Simulation summary

Compound, Space group, System, Theory, Result
ScSbSeTe2, -, "two-dimensional crystal, +1% biaxial strain in its plane", r2SCAN, mean NN distance 2.871 Å; vertical height h between the lowest and highest atoms 6.884 Å; shortest bond length from Sb to its first coordination sphere 2.804 Å; maximum first-shell bond length around antimony 2.804 Å
Ge3Si, "R-3m, No. 166", "+1.5% biaxial strain in the (0001) plane, other dimensions held", PBE, mean NN distance 2.461 Å; shortest bond length from Si to its first coordination sphere 2.372 Å; maximum first-shell bond length around silicon 2.478 Å